Simulation summary

We ran DFT-r2SCAN on CuNiRhZr (Pmmm) (+3% uniaxial strain along [001]) and found that its lowest ω_opt(Γ) (< 0 if imaginary) is 142.7 cm-1.

We ran DFT-HSE06 on Sn4Se5 (I4/m) and found that its lowest ω_opt(Γ) (< 0 if imaginary) is 36.40 cm-1.